Calculated properties

## TaTi5Fe2 [P-4m2, tetragonal]
PBEsol results
atomic volume: 14.5 A^3/atom

## YPd2Sb [P63/mmc], (10-10) surface, 11.7 Å film
r2SCAN results
vacuum work function: 3.48 eV

## Co2PtNiCu4 [P3m1, trigonal]
r2SCAN results
net magnetization: 0.50 μB per atom

## Pt2Ag (11-20) surface [P-3m1, trigonal], 12.4 Å film
HISS results
density of states N(E) averaged over approximately E_F ± 0.2 eV: 0.626 states/eV per atom

## Cu2SnBi [P-3m1, trigonal]
SOGGA results
density of states N(E) averaged over approximately E_F ± 0.2 eV: 0.404 states/eV per atom

## Hf2ZrTaS8 [C2/m, monoclinic], two-dimensional structure, 1 layer
rev-vdW-DF2 results
remark: doubtful: it includes the strain energy of another functional's geometry
E_form: -1.55 eV atom⁻¹

## double perovskite Sr2GdNbO6
MS0 results
largest single-site spin moment (m_max): 6.815 μB

## ZrGe [Pnma]
BEEF-vdW results
density of states N(E) averaged over approximately E_F ± 0.2 eV: 0.252 states/eV per atom

## 3R-tungsten(IV) sulfide
GFN1-xTB (tight binding) results
remark: doubtful: it relaxed to a cell whose proportions differ from the given one's by over 8%
bulk modulus B: 62 GPa
experimental value: WS2 (P63/mmc): bulk modulus = 61 GPa

## CaPd2GeSi [I4mm]
PET-OMAD-S (machine-learned potential) results
bulk modulus B: 98 GPa

## La2Rh (11-20) surface [R-3m, rhombohedral], 4.2 Å film
r²SCAN+SOC results
density of states N(E) averaged over approximately E_F ± 0.2 eV: 1.474 states/eV per atom

## PdCu2Al (110) surface [F-43m, cubic], 8.3 Å film
vdW-DF-cx results
remark: doubtful
density of states N(E) averaged over approximately E_F ± 0.2 eV: 0.289 states/eV per atom

## Ru2Co3Ni2 [R3m, rhombohedral], copper incorporated on the ruthenium sublattice (CuRu) (next to 6 Co and 6 Ru), 12.5% Cu
r2SCAN results
a-axis lattice constant: 2.551 Å
c: 43.51 Å
average bond length at the dopant site (12 nearest neighbors): 2.575 Å
relative change in mean atomic volume: -1.101 %

## Pd3InAs [P1, triclinic], germanium incorporated on the indium sublattice (GeIn) (site 1 of 2), 1 in 6
HSE06 results
remark: doubtful: it includes the strain energy of another functional's geometry
substitution energy E_sub: 0.26 eV

## VWCr2 [P4/mmm], neutral V vacancy, 32-atom cell
r2SCAN results
density of states N(E) averaged over approximately E_F ± 0.4 eV: 0.781 states/eV per atom

## LiZnCl3 [Cmc21, orthorhombic], gallium incorporated on the zinc sublattice (GaZn), 1 in 6
SevenNet-0+D3(BJ) (machine-learned potential) results
substitution energy E_sub: 0.08 eV